Calculated properties

Q: What does r2SCAN give for Cd1 Mg3 Te4 in #160 (remark: without LO-TO splitting)?
A: The maximum zone-center phonon frequency (no LO-TO splitting) is 277 cm⁻¹.

Q: What does r2SCAN give for Ba1 Ir2 Ni1 in #160 (remark: without LO-TO splitting)?
A: The maximum zone-center phonon frequency (no LO-TO splitting) is 235 cm⁻¹.

Q: What does r2SCAN give for Ba3 Ca1 S4 in #123 (remark: without LO-TO splitting)?
A: The maximum zone-center phonon frequency (no LO-TO splitting) is 285 cm⁻¹.

Q: What does r2SCAN give for SrZrF6 in Cmme (on the lattice of BaZrF6) (remark: without LO-TO splitting)?
A: The maximum zone-center phonon frequency (no LO-TO splitting) is 524 cm⁻¹.

Q: What does PET-OMAD-S+D3(BJ) (machine-learned potential) give for Hf2 S3 Se3 Ti1 in #1 (at 3 GPa) (remark: without LO-TO splitting)?
A: The maximum zone-center phonon frequency (no LO-TO splitting) is 342 cm⁻¹.

Task: estimate the PET-MAD-S 1.6 (machine-learned potential) result for Pb3 S2 Se2 Sn1 in #65 (at 2 GPa) (remark: without LO-TO splitting).
Answer: maximum zone-center phonon frequency (no LO-TO splitting) 226 cm⁻¹

Task: estimate the HSE03 result for Al1 Cd3 Zn2 in #65 (remark: without LO-TO splitting).
Answer: maximum zone-center phonon frequency (no LO-TO splitting) 186 cm⁻¹

Task: estimate the HSE06 result for Hg1 Se4 Zn3 in #215 (remark: without LO-TO splitting).
Answer: maximum zone-center phonon frequency (no LO-TO splitting) 204 cm⁻¹

Task: estimate the r2SCAN+D3(BJ) result for Bi1 In1 S6 Sb2 in #8 (at 2 GPa) (remark: without LO-TO splitting).
Answer: maximum zone-center phonon frequency (no LO-TO splitting) 307 cm⁻¹

Q: What does r2SCAN give for Ag2 Sb1 Sn1 in #166 (remark: doubtful: it relaxed to a cell whose proportions differ from the given one's by over 8%; without LO-TO splitting)?
A: The maximum zone-center phonon frequency (no LO-TO splitting) is 121 cm⁻¹.

Task: estimate the MACE-MPA-0 (machine-learned potential) result for D022 niobium trialuminide (-2.4% biaxial strain in the (110) plane, other dimensions held) (remark: without LO-TO splitting).
Answer: maximum zone-center phonon frequency (no LO-TO splitting) 420 cm⁻¹

Q: What does SOGGA give for NaCa2SbO in P4/mmm (remark: without LO-TO splitting)?
A: The maximum zone-center phonon frequency (no LO-TO splitting) is 364 cm⁻¹.

Task: estimate the HSE06 result for F1 K2 O2 Ru1 in #164 (remark: without LO-TO splitting).
Answer: maximum zone-center phonon frequency (no LO-TO splitting) 495 cm⁻¹

Task: estimate the r2SCAN result for Au1 Ga1 Mg4 in #97 (on the lattice of Mg4CuGa) (remark: without LO-TO splitting).
Answer: maximum zone-center phonon frequency (no LO-TO splitting) 282 cm⁻¹

Q: What does MACE-MPA-0 (machine-learned potential) give for Ag2 Hg1 S1 Si1 Te3 in #8 (remark: without LO-TO splitting)?
A: The maximum zone-center phonon frequency (no LO-TO splitting) is 453 cm⁻¹.

Q: What does HSE06 give for MgScCu4 in F-43m (remark: without LO-TO splitting)?
A: The maximum zone-center phonon frequency (no LO-TO splitting) is 283 cm⁻¹.

Q: What does PBEsol give for Al4 Cu1 In1 Y1 in #123 (remark: without LO-TO splitting)?
A: The maximum zone-center phonon frequency (no LO-TO splitting) is 345 cm⁻¹.

Task: estimate the r2SCAN result for Au1 Cs1 S1 in #63 (remark: without LO-TO splitting).
Answer: maximum zone-center phonon frequency (no LO-TO splitting) 327 cm⁻¹

Task: estimate the HSE06 result for Au1 In1 Sb2 in #99 (remark: without LO-TO splitting).
Answer: maximum zone-center phonon frequency (no LO-TO splitting) 109 cm⁻¹

Q: What does PBEsol give for Al1 Bi1 O6 Zn2 in #146 (-1% biaxial strain in the (11-20) plane) (remark: without LO-TO splitting)?
A: The maximum zone-center phonon frequency (no LO-TO splitting) is 616 cm⁻¹.

Task: estimate the PBEsol result for Ru5 Si4 Ta1 in #123 (+1.5% biaxial strain in the (110) plane) (remark: without LO-TO splitting).
Answer: maximum zone-center phonon frequency (no LO-TO splitting) 446 cm⁻¹

Task: estimate the MACE-MPA-0 (machine-learned potential) result for As3 Nb4 Rh4 Sb1 in #215 (remark: without LO-TO splitting).
Answer: maximum zone-center phonon frequency (no LO-TO splitting) 201 cm⁻¹

Task: estimate the SevenNet-0 (machine-learned potential) result for Cu1 F6 Ge1 in #2 (-1% biaxial strain in the (001) plane) (remark: without LO-TO splitting).
Answer: maximum zone-center phonon frequency (no LO-TO splitting) 587 cm⁻¹

Q: What does HSE06 give for Cu1 Ru4 Ta3 in #47 (+1.5% uniaxial strain along [001]) (remark: without LO-TO splitting)?
A: The maximum zone-center phonon frequency (no LO-TO splitting) is 236 cm⁻¹.